rev-vdW-DF2 gives Rh in place of one Ta atom 2.2 Å below the Ta(110) surface a Rh height above the topmost atoms of the clean surface of -2.29 angstrom, a Rh off-centering distance of 0.05 angstrom, a minimum Rh–Ta interatomic distance of 2.74 angstrom, a net Bader charge of Rh of -1.24 e and a maximum host-atom displacement of 0.09 angstrom.
rev-vdW-DF2 gives one Rh-for-Si substitution 1.9 Å deep in PtSi(011) with Si termination (crystal axes b, a, c in order of increasing length) a Rh height above the topmost atoms of the clean surface of -2.04 angstrom, a Rh off-centering distance of 0.38 angstrom, a minimum Rh–Si interatomic distance of 2.29 angstrom, a minimum Rh–Pt interatomic distance of 2.63 angstrom, a net Bader charge of Rh of -0.45 e and a maximum host-atom displacement of 0.60 angstrom.
rev-vdW-DF2 gives one Rh-for-Si substitution 0.4 Å deep in ZrSi2(021) with Si termination (axes c < a < b, Rh relaxes off the site) a Rh height above the topmost atoms of the clean surface of -2.23 angstrom, a Rh off-centering distance of 1.82 angstrom, a minimum Rh–Si interatomic distance of 2.27 angstrom, a minimum Rh–Zr interatomic distance of 2.92 angstrom, a net Bader charge of Rh of -1.78 e and a maximum host-atom displacement of 0.32 angstrom.